Calculated properties

crystal, system, functional, remark, result
individual zirconium adatom on the surface of monolayer 1T-SnS2, -, rev-vdW-DF2, the same calculation in r2SCAN+rVV10 missed its lab check on barriers, hopping barrier along the easiest diffusion direction 0.907 eV
clean Mo(110), "band of the skeletal bend at CH bonded to two C and Ru (mixed with the bend of CH bonded to two C and Ru; skeletal bend at Ru bonded to five C and four Mo; the higher in wavenumber of 2 such; 2 modes per cell) at the reacting site after the step RuCp2 → Ru(C5H5)* + C5H5*, slab model with a cell area of 1.1 nm²", GGA-PBEsol, such values missed their lab check in r2SCAN+rVV10; the product may have lower forms, intensity-weighted mean harmonic frequency 803 cm⁻¹
monoclinic P21/c HfO2 co-doped with Sc (9.38%) and P (9.38%) on the cation sublattice, "cell and ions relaxed to zero stress, single Hf26Sc3P3O64 SQS cell", r²SCAN, not checked against measurements, E − E_Pca2_1 -42.3 meV per formula unit
"gallium zinc oxide (amorphous, 5 Ga per 1 Zn)", "O atom (bonded to 3 Ga; 3.34 Å from the defect) at an O vacancy with one H 3.9 Å away (charge +1; as H on metal; the missing O was bonded to 3 Ga; the metals nearest to the vacant site are Ga at 1.8 Å, Ga at 2.1 Å, Ga at 2.4 Å, Ga at 2.9 Å and Ga at 3.2 Å)", HSE06 on r2SCAN geometries, such values missed their lab check; a learned potential made the glass, oxygen-17 quadrupolar coupling C_Q 4.90 MHz
4H-silicon carbide, "Si monovacancy paired with a substitutional Al impurity at the Si site, hk configuration on Si sites, total magnetic moment 2 μ_B for q = -1 and 3 μ_B for q = -2", HISS, "the same atoms are lower as another defect; the spin is unsure; may be a broken-symmetry spin state; the pair isn't bound at some charges; such barriers missed their lab check, and real ones can be far lower", "classical barrier to electron trapping by the defect in charge state -1, from configuration-coordinate curves 1.64 eV; nonradiative electron capture barrier in the Marcus approximation, charge state -1 before capture 1.48 eV"
2H-molybdenum(IV) sulfide, "substitutional W impurity at the Mo site paired with a substitutional C impurity at the S site, 2H polytype, at the measured lattice, charge -1, Cs symmetry, local vibrational mode: the 3rd highest of 3", r²SCAN, -, Δω_harm (¹²C→¹³C at defect C) -21.5 cm⁻¹
CHCHCHCHCCHCH on the Ni/Si-terminated NiSi(010) surface (b < a < c setting), -, rev-vdW-DF2, this method missed its lab check, formation energy relative to CH4(g) and H2(g) 6.79 eV
bare monoclinic ZrO2(-111), "surface Zr atom (bonded to 6 O, and to O of the adsorbate; 1.3 Å below the adsorbate-free surface's top heavy atom) beside intact adsorbed H2O2, coverage 0.75 per nm²", HSE06 ΔSCF on r2SCAN+rVV10 geometries, "its lab check passed, but had no case like this; its calibration, in a metal, may not carry over; at best metastable, as a reacted form is lower; less sure for a transition metal in a compound", "Zr 3d5/2 BE (vs. E_vac of the adsorbate-free surface, one-point calibration to experiment) 186.80 eV"